Simulation summary

- titanium(IV) oxide (space group P42/mnm), rutile structure, shear on the (010) plane in the [001] direction, remaining stresses relaxed to zero: DFT (r2SCAN) G (small strain) 128 GPa
- Ni3Al (space group Pm-3m), L12 structure, in shear on (111) along [1-10], other stresses relaxed: DFT-PBEsol G (small strain) 67 GPa